First-principles data

crystal, case, functional, remark, result
the gas-phase dissociative electron attachment e⁻ + ZnMe(iBu) → ZnMe + iBu⁻, -, r²SCAN-D4//ωB97X-D3(BJ), not checked against measurements, reaction threshold energy from thermochemistry at 0 K 2.85 eV
gaseous MoCl3(OMe)⁺, "doublet, cation of: trichloro(methoxo)molybdenum", ωB97X-D3(BJ), -, highest Hirshfeld-partitioned spin population at a single Cl center 0.10; methoxido ligand spin population from Hirshfeld analysis 0.03
interstitially incorporated Na in amorphous ZrSiO₄, Fermi level at mid-gap, HSE06 on r²SCAN geometries, not checked against measurements; a learned potential made the glass, thermodynamically stable charge state 1 e
uncovered (110) face of tungsten, "reacted Pt(MeCp)Me3 (split into C8H13Pt (on W) and CH3 (on W)), coverage 0.88 per nm²", r²SCAN on r²SCAN+rVV10 geometries, other products may be lower, surface work function in the presence of the adsorbate 3.79 eV
isolated Cu⁰–Y⁰ atom pair, "lowest electronic state found, head-on collision, by centre-of-mass energy", scalar-relativistic r²SCAN, not checked against measurements, distance of closest approach r0 at E = 1000 eV 0.602 Å; distance of closest approach r0 at E = 3000 eV 0.420 Å
baddeleyite (ZrO₂), "hydrogen–hydrogen complex (Hᵢ–Hᵢ), charge -1, spin 1/2, about C1 symmetry, nucleus: Zr with 7 O at 2.04 to 2.31 Å, 4.01 Å from the atom with the most spin", DFT-HSE06, "hardly checked against measurements for such a metal; this charge is never the stable one; much of the isotropic part may be the PAW potential's error; the isotropic part is numerically unsure by about 3 MHz; the orbital term is left out, and may be large; the isotropic part lacks core polarization", zirconium-91 principal hyperfine coupling (smallest in magnitude) 4.21 MHz; zirconium-91 principal hyperfine coupling (intermediate in magnitude) 4.65 MHz; ⁹¹Zr hyperfine interaction tensor eigenvalue of greatest magnitude 6.59 MHz
gas-phase reaction [BHMe2]2 → 2 BHMe2, -, a collision-limit estimate on PBE0-D3(BJ), not checked against measurements, upper bound on log10(k∞/s⁻¹) at 200 °C 7.5; upper bound on log10(k∞/s⁻¹) at 300 °C 9.6; upper bound on log10(k∞/s⁻¹) at 400 °C 11.2
amorphous InGaZnO_x (In/Ga/Zn molar ratio 10/1/1), "O atom (neighbours In at 2.04 Å (which has 5 O), In at 2.08 Å (5 O), In at 2.22 Å (5 O); 2.71 Å from the defect) at interstitial H (charge -1; as H on metal; nearest metals In at 1.8 Å, In at 1.8 Å, In at 3.2 Å, In at 3.3 Å and In at 3.5 Å)", LAK ΔSCF on r²SCAN geometries, "not checked against measurements; a learned potential made the glass; usually not the lowest form at this charge; includes a lasting rearrangement of the glass; without the cell's charged background, about 0.2 eV higher per unit of positive charge", O 1s binding energy relative to the average for oxygen in the defect-free film -0.18 eV